| Formula | Symmetry | System | Theory | Remark | Result |
|---|---|---|---|---|---|
| diamond cubic Si | Fd-3m | Te on Si's site, neutral, 1e20 defects/cm³ | HSE06 (partly with r2SCAN force constants) + T-matrix and Boltzmann transport | the same calculation in r2SCAN missed its lab check; rough, as its electronic state depends on the k-points; the force constants are rough | phonon thermal conductivity at 300 K with mean free paths limited to 20 nm by boundary scattering 12.8 W/m·K; phonon thermal conductivity at 300 K with mean free paths limited to 100 nm by boundary scattering 22.2 W/m·K; phonon thermal conductivity at 300 K with mean free paths limited to 1000 nm by boundary scattering 30.8 W/m·K |
| 3C-SiC | - | Y_Si, neutral, 1 unpaired electron, 1e20 defects/cm³ | r2SCAN + T-matrix and Boltzmann transport | this method missed its lab check; leaves out scattering by the defect's spin or reorientation; may not be converged in the phonon mesh | κL (300 K, defect mass perturbation only) 240 W/m·K; lattice thermal conductivity at 300 K with defect scattering from force-constant changes only 219 W/m·K |
| wurtzite GaN | - | Si_N, neutral, 1 unpaired electron, averaged over directions | PBEsol (partly with r2SCAN force constants) + T-matrix and Boltzmann transport | the same calculation in r2SCAN missed its lab check; leaves out scattering by the defect's spin or reorientation; the change in the bonds probably reaches beyond the atoms calculated; rough, as it's largely extrapolated to long waves; from a small supercell, whose images affect the defect strongly | lattice part of the thermal conductivity at 300 K with 1 × 10²¹ defects per cm³ 22.0 W/m·K |
| periclase (MgO) | - | Zn_i, neutral, 1e20 defects/cm³ | r2SCAN + T-matrix and Boltzmann transport | this method missed its lab check | lattice thermal conductivity at 300 K with defect scattering from force-constant changes only (defect mass neglected) 30.6 W/m·K |
| wurtzite AlN | P6_3mc | Cr_Al, charge -1, 4 unpaired electrons, no free-carrier scattering, 1e20 defects/cm³, averaged over directions | HSE06 (partly with r2SCAN force constants) + T-matrix and Boltzmann transport | the same calculation in r2SCAN missed its lab check on dopants that give free carriers; the defect's scattering is probably a little low; leaves out scattering by the defect's spin or reorientation | lattice thermal conductivity at 300 K with defect scattering from force-constant changes only 160 W/m·K |
| α-Ga2O3 | R-3c | B_Ga, charge +4, B relaxed off the site, no free-carrier scattering, 1e20 defects/cm³, averaged over directions | r2SCAN + T-matrix and Boltzmann transport | this method missed its lab check on dopants that give free carriers; the defect's scattering is probably a little low; rough, as an atom is too loosely held to be harmonic | phonon thermal conductivity at 300 K with mean free paths limited to 20 nm by boundary scattering 4.66 W/m·K; phonon thermal conductivity at 300 K with mean free paths limited to 100 nm by boundary scattering 6.15 W/m·K; phonon thermal conductivity at 300 K with mean free paths limited to 1000 nm by boundary scattering 7.82 W/m·K |
| ZnInGaO4 | R3m | Pb_Zn, ordered model, charge +2, no free-carrier scattering, 1e20 defects/cm³, averaged over directions | HSE06 (partly with r2SCAN force constants) + T-matrix and Boltzmann transport | the same calculation in r2SCAN missed its lab check on dopants that give free carriers; the defect's scattering is probably a little low; the real, disordered material conducts heat much less well | lattice thermal conductivity at 300 K with defect scattering from force-constant changes only 21.7 W/m·K |
| wurtzite InN | - | Mo_In, charge +3, no free-carrier scattering, 1e20 defects/cm³ | r2SCAN + T-matrix and Boltzmann transport | this method missed its lab check on dopants that give free carriers; the defect's scattering is probably a little low; the change in the bonds probably reaches beyond the atoms calculated | 300 K lattice thermal conductivity k⊥c 52.4 W/m·K; lattice contribution to the thermal conductivity in the c direction at 300 K 53.7 W/m·K |
| bixbyite In2O3 | - | C_i, charge +4, no free-carrier scattering | HSE06 (partly with r2SCAN force constants) + T-matrix and Boltzmann transport | the same calculation in r2SCAN missed its lab check on dopants that give free carriers; the defect's scattering is probably a little low | κ_lat(300 K) at a defect concentration of 1×10¹⁷ cm⁻³ 12.7 W/m·K; 300 K lattice thermal conductivity at a defect density of 1E18 cm-3 12.6 W/m·K; κph (T = 300 K, n_def = 1 × 10¹⁹ cm⁻³) 11.8 W/m·K; 300 K lattice thermal conductivity at a defect density of 1E20 cm-3 8.20 W/m·K |
| beta-Si3N4 | P6_3/m | P_N, 6h N site, charge -2, P relaxed off the site, no free-carrier scattering, 1e20 defects/cm³, averaged over directions | PBEsol (partly with r2SCAN force constants) + T-matrix and Boltzmann transport | the same calculation in r2SCAN missed its lab check on dopants that give free carriers; the defect's scattering is probably a little low; this method makes the pure crystal's conductivity far too high | phonon thermal conductivity at 300 K with mean free paths limited to 20 nm by boundary scattering 14.5 W/m·K; phonon thermal conductivity at 300 K with mean free paths limited to 100 nm by boundary scattering 25.5 W/m·K; phonon thermal conductivity at 300 K with mean free paths limited to 1000 nm by boundary scattering 43.3 W/m·K |